First-principles data

Within PBEsol, In2Al4AsSb5 in P3m1 is found to have an elastic constant C44 of 23.16 GPa, an isotropic Poisson ratio (VRH) of 0.286, a HV (empirical estimate) of 3.859 GPa, an isotropic aggregate VP of 4.238 km s⁻¹, a polycrystalline transverse sound velocity of 2.322 km s⁻¹ and a Debye temperature from elastic wave velocities of 248.6 K.
Within PET-OMAD-S (machine-learned potential), Sr2RuAgN in P4/mmm is found to have an elastic constant C44 of 22.77 GPa, an isotropic Poisson ratio (VRH) of 0.274, an isotropic aggregate VP of 4.383 km s⁻¹, a polycrystalline transverse sound velocity of 2.446 km s⁻¹ and a Debye temperature from elastic wave velocities of 291.3 K.
Within SevenNet-l3i5 (machine-learned potential), Mg2Hg2Se3Te in P3m1 is found to have an elastic constant C44 of 11.74 GPa, an isotropic Poisson ratio (VRH) of 0.349, an isotropic aggregate VP of 3.211 km s⁻¹, a polycrystalline transverse sound velocity of 1.548 km s⁻¹ and a Debye temperature from elastic wave velocities of 165.4 K.
Cd2Hg3Zn3Se8 in P3m1 was studied in Stillinger-Weber (force field), where its elastic constant C44 equals 19.85 GPa, its isotropic Poisson ratio (VRH) equals 0.313, its isotropic aggregate VP equals 3.693 km s⁻¹, its polycrystalline transverse sound velocity equals 1.927 km s⁻¹ and its Debye temperature from elastic wave velocities equals 217.1 K.
Within PET-OMAD-S (machine-learned potential), tetragonal InGa₂Bi₃ in #119 is found to have an elastic constant C44 of 21.46 GPa, an isotropic Poisson ratio (VRH) of 0.323, an isotropic aggregate VP of 2.830 km s⁻¹, a polycrystalline transverse sound velocity of 1.448 km s⁻¹ and a Debye temperature from elastic wave velocities of 149.5 K.
La2Cl3I3 in P-6 was studied in PET-MAD-S 1.6 (machine-learned potential), where its elastic constant C44 equals 20.96 GPa, its isotropic Poisson ratio (VRH) equals 0.281, its isotropic aggregate VP equals 3.275 km s⁻¹, its polycrystalline transverse sound velocity equals 1.808 km s⁻¹ and its Debye temperature from elastic wave velocities equals 188.3 K.
tetragonal Ni₂InAuSn₂ in #115 was studied in SevenNet-l3i5 (machine-learned potential), where its elastic constant C44 equals 17.18 GPa, its isotropic Poisson ratio (VRH) equals 0.398, its isotropic aggregate VP equals 3.563 km s⁻¹, its polycrystalline transverse sound velocity equals 1.464 km s⁻¹ and its Debye temperature from elastic wave velocities equals 183.5 K.
defect chalcopyrite HgIn₂Se₄ was studied in PBEsol, where its elastic constant C44 equals 22.09 GPa, its isotropic Poisson ratio (VRH) equals 0.277, its isotropic aggregate VP equals 2.805 km s⁻¹, its polycrystalline transverse sound velocity equals 1.557 km s⁻¹ and its Debye temperature from elastic wave velocities equals 169.5 K.
rhombohedral Sn₈S₃Se₄Te in #160 was studied in PBEsol, where its elastic constant C44 equals 50.92 GPa, its isotropic Poisson ratio (VRH) equals 0.266, its isotropic aggregate VP equals 4.048 km s⁻¹, its polycrystalline transverse sound velocity equals 2.287 km s⁻¹ and its Debye temperature from elastic wave velocities equals 256.2 K.
Within PBEsol, trigonal SnCdS₂ in #164 is found to have an elastic constant C44 of 27.11 GPa, an isotropic Poisson ratio (VRH) of 0.331, an isotropic aggregate VP of 4.348 km s⁻¹, a polycrystalline transverse sound velocity of 2.183 km s⁻¹ and a Debye temperature from elastic wave velocities of 259.8 K.
Sr2Ir2GaSi in P4mm was studied in PET-OMAD-S (machine-learned potential), where its elastic constant C44 equals 23.86 GPa, its isotropic Poisson ratio (VRH) equals 0.152, its isotropic aggregate VP equals 3.068 km s⁻¹, its polycrystalline transverse sound velocity equals 1.966 km s⁻¹ and its Debye temperature from elastic wave velocities equals 227.0 K.
tetragonal BaAuIn₅ in #123 was studied in MACE-MPA-0 (machine-learned potential), where its elastic constant C44 equals 17.73 GPa, its isotropic Poisson ratio (VRH) equals 0.286, its isotropic aggregate VP equals 2.889 km s⁻¹, its polycrystalline transverse sound velocity equals 1.583 km s⁻¹ and its Debye temperature from elastic wave velocities equals 172.8 K.
Within SevenNet-l3i5 (machine-learned potential), tetragonal Cu₂TlAlS₄ in #82 is found to have an elastic constant C44 of 29.78 GPa, a maximum zone-centre vibrational frequency of the computational cell of 394.6 cm^-1, an isotropic Poisson ratio (VRH) of 0.354, an isotropic aggregate VP of 4.490 km s⁻¹, a polycrystalline transverse sound velocity of 2.133 km s⁻¹ and a Debye temperature from elastic wave velocities of 260.1 K.
Within PET-MAD-S 1.6 (machine-learned potential), tetragonal LiCaSb in #129 is found to have an elastic constant C44 of 29.81 GPa, an isotropic Poisson ratio (VRH) of 0.215, an isotropic aggregate VP of 4.420 km s⁻¹, a polycrystalline transverse sound velocity of 2.663 km s⁻¹ and a Debye temperature from elastic wave velocities of 299.6 K.
tetragonal LiIn₄F₅ in #87 was studied in SevenNet-0+D3(BJ) (machine-learned potential), where its elastic constant C44 equals 16.47 GPa, its isotropic Poisson ratio (VRH) equals 0.397, its isotropic aggregate VP equals 3.056 km s⁻¹, its polycrystalline transverse sound velocity equals 1.265 km s⁻¹ and its Debye temperature from elastic wave velocities equals 167.8 K.
rhombohedral SrReF₆ in #148 was studied in SevenNet-0+D3(BJ) (machine-learned potential) (remark: doubtful: it relaxed to a cell whose proportions differ from the given one's by over 8%), where its elastic constant C44 equals 13.93 GPa, its isotropic Poisson ratio (VRH) equals 0.260, its isotropic aggregate VP equals 2.149 km s⁻¹, its polycrystalline transverse sound velocity equals 1.223 km s⁻¹ and its Debye temperature from elastic wave velocities equals 156.4 K.